Computed values

Compound	Space group	Case	Functional	Remark	Result
Al2Au6Ni5Pd3	C2, no. 5	-	DFT-r2SCAN	doubtful: the average over energy may be far from the value at the Fermi level itself, and can even change the other way	density of states within about 0.4 eV of the Fermi level 0.679 states/eV per atom
NbS2Se2W	Cm, no. 8	substitutional P on the S site (P_S) (site 3 of 4), 1 in every 8 substituted	HSEsol	-	density of states within about 0.4 eV of the Fermi level 0.274 states/eV per atom
1T-ZrTe2	P-3m1	Fe substituting for Zr, 1 in 9	r2SCAN+rVV10	-	density of states within about 0.4 eV of the Fermi level 0.313 states/eV per atom; spin polarisation near the Fermi level 2.41 %; net spin moment of the cell 4.375 μB; largest spin moment on one atom 3.601 μB
ordered W0.5Mo4.5Ge2Si	P1, no. 1	substitutional Al on the Si site (Al_Si) (next to 10 Mo), 1 in every 4 substituted	optB88-vdW	-	density of states within about 0.4 eV of the Fermi level 0.611 states/eV per atom
BiIn3Te4	I4/mmm, no. 139	-	r2SCAN+SOC	-	density of states within about 0.4 eV of the Fermi level 0.444 states/eV per atom
Ba5Sr2Ca5	C2/m	La substituting for Sr, 1 in 6	DFT-r2SCAN	-	density of states within about 0.4 eV of the Fermi level 1.408 states/eV per atom
Hf3ZrC2N2	R3m	neutral Hf vacancy (site 3 of 3), 32-atom cell	DFT-r2SCAN	-	density of states within about 0.4 eV of the Fermi level 0.162 states/eV per atom
GeSe3Sn	P-31m, no. 162	-	optB88-vdW	-	density of states within about 0.4 eV of the Fermi level 0.363 states/eV per atom
AlTe2Zr6	P31m, no. 157	-	HISS	-	density of states within about 0.4 eV of the Fermi level 0.562 states/eV per atom
NbSbTa2	P4_2/mmc, no. 131	neutral Nb vacancy (V_Nb), 32-atom supercell	DFT-r2SCAN	-	density of states within about 0.4 eV of the Fermi level 0.561 states/eV per atom
SnTi3	Pm-3m, no. 221	substitutional In on the Sn site (In_Sn), 1 in every 8 substituted	DFT-r2SCAN	-	density of states within about 0.4 eV of the Fermi level 1.344 states/eV per atom
Ni9TiZr2	P4/mmm, no. 123	neutral Zr vacancy (V_Zr), 48-atom supercell	r2SCAN+rVV10	doubtful: the average over energy may be far from the value at the Fermi level itself, and can even change the other way	density of states within about 0.4 eV of the Fermi level 0.608 states/eV per atom
Au2BiCu2Sn3	P3m1, no. 156	-	SOGGA	-	density of states within about 0.4 eV of the Fermi level 0.416 states/eV per atom
BaHf4S8	R-3m, no. 166	neutral S vacancy (V_S) (site 1 of 2), 26-atom supercell	DFT-HSE06	-	density of states within about 0.4 eV of the Fermi level 0.334 states/eV per atom
Y4Mn3Re3Ni2Si8	I-42m	-	vdW-DF2	-	density of states within about 0.4 eV of the Fermi level 0.724 states/eV per atom; spin polarisation near the Fermi level -4.59 %; largest spin moment on one atom 2.264 μB
AlCa2Ga4Zn3	P-4m2, no. 115	-	DFT-PBEsol	-	density of states within about 0.4 eV of the Fermi level 0.292 states/eV per atom
CuTeSe	P213	-	HSEsol	-	density of states within about 0.4 eV of the Fermi level 0.508 states/eV per atom
5H-AlCaSi	P-6m2, no. 187	substitutional As on the Si site (As_Si) (site 3 of 3), 1 in every 20 substituted	DFT-HSE06	-	density of states within about 0.4 eV of the Fermi level 0.243 states/eV per atom
ordered W0.125Mo0.875	R-3m, no. 166	-	r2SCAN+rVV10	-	density of states within about 0.4 eV of the Fermi level 0.603 states/eV per atom
NbTa2Te4	Pm, no. 6	-	DFT-PBEsol	-	density of states within about 0.4 eV of the Fermi level 0.402 states/eV per atom; energy of mixing from Nb3Te4 and Ta3Te4 in the P63/m structure -1.765 meV/atom
Al4CaMg8	C2/m, no. 12	neutral Ca-on-Al antisite (Ca_Al), 26-atom supercell	DFT (LDA)	-	density of states within about 0.4 eV of the Fermi level 0.398 states/eV per atom
Al9Ni2	P2_1/c, no. 14	-	DFT (LDA)	-	density of states within about 0.4 eV of the Fermi level 0.328 states/eV per atom
TiRu2NiAl2	P4mm	Hf substituting for Ti, 1 in 4	OFR2	-	density of states within about 0.4 eV of the Fermi level 0.411 states/eV per atom
As2CoZr6	P31m, no. 157	neutral Co interstitial (Co_i), 27-atom supercell	r2SCAN+rVV10	-	density of states within about 0.4 eV of the Fermi level 0.744 states/eV per atom
Ti6PdSb	Pm-3	-	DFT-PBEsol	-	density of states within about 0.4 eV of the Fermi level 1.141 states/eV per atom; shear modulus (Hill average) 64.48 GPa; Young's modulus (Hill average) 167.3 GPa; elastic constant C11 237.2 GPa; elastic constant C12 87.99 GPa; elastic constant C44 58.50 GPa
Al6Co5Ir	C2/m, no. 12	-	DFT-r2SCAN	-	density of states within about 0.4 eV of the Fermi level 0.431 states/eV per atom
C3HfN3Ti5	P4mm, no. 99	-	HISS	-	density of states within about 0.4 eV of the Fermi level 0.238 states/eV per atom
CGeHfZr	P-6m2, no. 187	neutral Hf vacancy (V_Hf), 32-atom supercell	DFT-PBEsol	-	density of states within about 0.4 eV of the Fermi level 0.299 states/eV per atom
CaLaMg2	Fm-3m, no. 225	substitutional Sc on the Ca site (Sc_Ca), 1 in every 8 substituted	DFT-HSE06	-	density of states within about 0.4 eV of the Fermi level 0.717 states/eV per atom
AgLa2Mg4Rh	Amm2, no. 38	-	HISS	-	density of states within about 0.4 eV of the Fermi level 0.477 states/eV per atom
Hf2MoSi2	P4/mbm	-	DFT-r2SCAN	-	density of states within about 0.4 eV of the Fermi level 0.324 states/eV per atom; shear modulus (Hill average) 118.7 GPa; Young's modulus (Hill average) 292.7 GPa; elastic constant C11 327.4 GPa; elastic constant C12 137.5 GPa; elastic constant C13 111.6 GPa
MoSi2-type AlAu2	-	substitutional Pd on the Al site (Pd_Al), 1 in every 9 substituted	WC	-	density of states within about 0.4 eV of the Fermi level 0.278 states/eV per atom